| formula | symmetry | functional | result |
|---|---|---|---|
| HfTi3N4 | Pm-3m | r²SCAN | mass density 7.76 g cm⁻³; signed distance to the hull of all other phases (positive above) 37 meV atom⁻¹; E_coh 6.85 eV atom⁻¹; D(E_F) 0.41 per eV per atom |
| In₂Ta₄MoSe₁₀ | P3̄m1, trigonal | rev-vdW-DF2 | mass density 8.18 g cm⁻³; signed distance to the hull of all other phases (positive above) 70 meV atom⁻¹; D(E_F) 0.76 per eV per atom |
| Sc₄Se₃S | R3̄m, rhombohedral | r²SCAN+rVV10 | mass density 4.77 g cm⁻³; signed distance to the hull of all other phases (positive above) 42 meV atom⁻¹; E_coh 5.41 eV atom⁻¹; D(E_F) 0.54 per eV per atom |
| AlGe₂P | Pmm2, orthorhombic | r²SCAN | mass density 3.89 g cm⁻³; signed distance to the hull of all other phases (positive above) 27 meV atom⁻¹; E_coh 4.03 eV atom⁻¹ |